DFT results

crystal; symmetry; case; theory; result
Ag2GeTe4Zn; I-42m, tetragonal; -; GGA-PBEsol; "C33 64.62 GPa; C44 22.56 GPa; νH 0.356; longitudinal wave velocity of the polycrystalline aggregate 3.396 km/s; vt (polycrystal) 1.604 km/s; Debye temperature ΘD from the average sound velocity 173.4 K"
CrMoN; P4/nmm, tetragonal; -; HSE12s; "C33 626.3 GPa; C44 100.4 GPa; νH 0.292; longitudinal wave velocity of the polycrystalline aggregate 8.152 km/s; vt (polycrystal) 4.417 km/s; Debye temperature ΘD from the average sound velocity 676.1 K"
KIrS2; P-3m1; -; PBEsol0; "C33 121.6 GPa; C44 34.76 GPa; νH 0.268; longitudinal wave velocity of the polycrystalline aggregate 4.848 km/s; vt (polycrystal) 2.731 km/s; Debye temperature ΘD from the average sound velocity 335.0 K"
Ta2Mo2S7Se; P3m1; -; rVV10; "C33 55.34 GPa; C44 16.22 GPa; νH 0.228"
AuCa2Ni3; R-3m, rhombohedral; -; GGA-PBEsol; "C33 181.8 GPa; C44 45.17 GPa; νH 0.304; longitudinal wave velocity of the polycrystalline aggregate 4.658 km/s; vt (polycrystal) 2.473 km/s; Debye temperature ΘD from the average sound velocity 325.7 K"
BaMoRuAs2; I-4m2; -; GGA-PBEsol; "C33 93.34 GPa; C44 32.65 GPa; polarization-averaged intraband plasma energy 2.921 eV; ab-plane unscreened plasma frequency 3.456 eV; Drude ħω_p (c-axis component) 1.305 eV; direction-averaged ρλ 16.39 10⁻¹⁶ Ω m²"
Ba2MgTe2F2; P-4m2; -; GGA-PBEsol; "C33 50.69 GPa; C44 25.69 GPa; νH 0.286; longitudinal wave velocity of the polycrystalline aggregate 3.695 km/s; vt (polycrystal) 2.022 km/s; Debye temperature ΘD from the average sound velocity 222.6 K"
GePPd5; P4/mmm, tetragonal; -; GGA-PBEsol; "C33 260.4 GPa; C44 48.87 GPa; νH 0.370; longitudinal wave velocity of the polycrystalline aggregate 5.024 km/s; vt (polycrystal) 2.284 km/s; Debye temperature ΘD from the average sound velocity 313.7 K"
AlCo2La2Si; P4mm, tetragonal; -; GGA-PBEsol; "C33 72.72 GPa; C44 21.58 GPa; νH 0.268; longitudinal wave velocity of the polycrystalline aggregate 4.166 km/s; vt (polycrystal) 2.345 km/s; Debye temperature ΘD from the average sound velocity 287.2 K"
AsAuLa; P6_3/mmc, hexagonal; -; GGA-PBEsol; "C33 104.5 GPa; C44 44.53 GPa; νH 0.305; longitudinal wave velocity of the polycrystalline aggregate 3.883 km/s; vt (polycrystal) 2.058 km/s; Debye temperature ΘD from the average sound velocity 240.5 K"
B6Ta2Ti; P6/mmm, hexagonal; -; GGA-PBEsol; "C33 505.1 GPa; C44 261.0 GPa; νH 0.181; longitudinal wave velocity of the polycrystalline aggregate 7.960 km/s; vt (polycrystal) 4.967 km/s; Debye temperature ΘD from the average sound velocity 788.8 K"
TaAu3Al2; P4/mmm; -; GGA-PBEsol; "C33 166.0 GPa; C44 54.81 GPa; polarization-averaged intraband plasma energy 5.958 eV; ab-plane unscreened plasma frequency 6.300 eV; Drude ħω_p (c-axis component) 5.208 eV; direction-averaged ρλ 11.36 10⁻¹⁶ Ω m²"
B4YZr; P6/mmm, hexagonal; (1+1) SL; HSE; "C33 406.9 GPa; C44 217.7 GPa; νH 0.121; longitudinal wave velocity of the polycrystalline aggregate 9.329 km/s; vt (polycrystal) 6.125 km/s; Debye temperature ΘD from the average sound velocity 897.8 K"
AgAl2Au2La; P-3m1, trigonal; -; GGA-PBEsol; "C33 122.5 GPa; C44 39.07 GPa; polarization-averaged intraband plasma energy 4.979 eV; ab-plane unscreened plasma frequency 5.570 eV; Drude ħω_p (c-axis component) 3.513 eV; direction-averaged ρλ 12.99 10⁻¹⁶ Ω m²"
GeSb2TeTl4; I-42m, tetragonal; -; GGA-PBEsol; "C33 48.03 GPa; C44 19.27 GPa; νH 0.322; longitudinal wave velocity of the polycrystalline aggregate 2.709 km/s; vt (polycrystal) 1.388 km/s; Debye temperature ΘD from the average sound velocity 140.7 K"
Al3PtTa2; P6_3/mmc, hexagonal; -; GGA-PBEsol; "C33 372.0 GPa; C44 111.6 GPa; νH 0.249; longitudinal wave velocity of the polycrystalline aggregate 5.445 km/s; vt (polycrystal) 3.149 km/s; Debye temperature ΘD from the average sound velocity 419.6 K"
As2SSc3; P-3m1, trigonal; -; HSE; "C33 163.8 GPa; C44 77.47 GPa; νH 0.220; longitudinal wave velocity of the polycrystalline aggregate 6.359 km/s; vt (polycrystal) 3.811 km/s; Debye temperature ΘD from the average sound velocity 466.8 K"
Pt2AuAl; P4/mmm; -; HSE12; "C33 302.3 GPa; C44 110.3 GPa; νH 0.322; longitudinal wave velocity of the polycrystalline aggregate 4.438 km/s; vt (polycrystal) 2.276 km/s; Debye temperature ΘD from the average sound velocity 306.4 K"
Ni8W; I4/mmm, tetragonal; -; GGA-PBEsol; "C33 331.4 GPa; C44 148.7 GPa; νH 0.317; longitudinal wave velocity of the polycrystalline aggregate 5.899 km/s; vt (polycrystal) 3.051 km/s; Debye temperature ΘD from the average sound velocity 459.3 K"
CaMgS2; R-3m, rhombohedral; -; GGA-PBEsol; "C33 125.3 GPa; C44 47.47 GPa; νH 0.239; longitudinal wave velocity of the polycrystalline aggregate 6.893 km/s; vt (polycrystal) 4.039 km/s; Debye temperature ΘD from the average sound velocity 492.9 K"
Sr2Co2GaGe; P4mm; -; GGA-PBEsol; "C33 14.57 GPa; C44 25.03 GPa; νH 0.186; longitudinal wave velocity of the polycrystalline aggregate 3.250 km/s; vt (polycrystal) 2.018 km/s; Debye temperature ΘD from the average sound velocity 236.8 K"
InPd6Ti; P4/mmm, tetragonal; -; GGA-PBEsol; "C33 243.7 GPa; C44 98.41 GPa; νH 0.329; longitudinal wave velocity of the polycrystalline aggregate 5.063 km/s; vt (polycrystal) 2.556 km/s; Debye temperature ΘD from the average sound velocity 345.6 K"
CaIrSn; P4/nmm; -; GGA-PBEsol; "C33 108.2 GPa; C44 21.30 GPa; νH 0.283; longitudinal wave velocity of the polycrystalline aggregate 3.748 km/s; vt (polycrystal) 2.062 km/s; Debye temperature ΘD from the average sound velocity 242.3 K"
Mg4PdAg2; R-3m; -; GGA-PBEsol; "C33 97.00 GPa; C44 27.00 GPa; νH 0.317; longitudinal wave velocity of the polycrystalline aggregate 4.365 km/s; vt (polycrystal) 2.261 km/s; Debye temperature ΘD from the average sound velocity 283.3 K"
AgCuLa2Si2; P-6m2, hexagonal; -; HSE; "C33 113.5 GPa; C44 50.29 GPa; νH 0.242; longitudinal wave velocity of the polycrystalline aggregate 4.909 km/s; vt (polycrystal) 2.866 km/s; Debye temperature ΘD from the average sound velocity 334.5 K"
In2Pd3; I4/mmm, tetragonal; -; GGA-PBEsol; "C33 204.9 GPa; C44 60.47 GPa; νH 0.421"
CaIr2Al3; P4/mmm; -; GGA-PBEsol; "C33 170.5 GPa; C44 89.66 GPa; νH 0.228; longitudinal wave velocity of the polycrystalline aggregate 5.244 km/s; vt (polycrystal) 3.114 km/s; Debye temperature ΘD from the average sound velocity 405.6 K"
Al2Cu2IrNiW2; P-4m2, tetragonal; -; GGA-PBEsol; "C33 244.1 GPa; C44 104.5 GPa; νH 0.402; longitudinal wave velocity of the polycrystalline aggregate 4.803 km/s; vt (polycrystal) 1.941 km/s; Debye temperature ΘD from the average sound velocity 275.7 K"
Bi4Cd2GeSi; I-4, tetragonal; -; GGA-PBEsol; "C33 50.59 GPa; C44 18.64 GPa; νH 0.345; longitudinal wave velocity of the polycrystalline aggregate 2.888 km/s; vt (polycrystal) 1.405 km/s; Debye temperature ΘD from the average sound velocity 145.7 K"
Co2GeSi2; P-3m1, trigonal; -; GGA-PBEsol; "C33 307.1 GPa; C44 81.47 GPa; polarization-averaged intraband plasma energy 3.005 eV; ab-plane unscreened plasma frequency 3.232 eV; Drude ħω_p (c-axis component) 2.490 eV; direction-averaged ρλ 21.50 10⁻¹⁶ Ω m²"
Au3In2Sc2; R-3m, rhombohedral; -; GGA-PBEsol; "C33 112.3 GPa; C44 12.44 GPa; νH 0.419; longitudinal wave velocity of the polycrystalline aggregate 3.299 km/s; vt (polycrystal) 1.232 km/s; Debye temperature ΘD from the average sound velocity 151.6 K"
Ti2AgAl3; P3m1; -; GGA-PBEsol; "C33 232.8 GPa; C44 35.70 GPa; νH 0.343; longitudinal wave velocity of the polycrystalline aggregate 5.668 km/s; vt (polycrystal) 2.773 km/s; Debye temperature ΘD from the average sound velocity 364.7 K"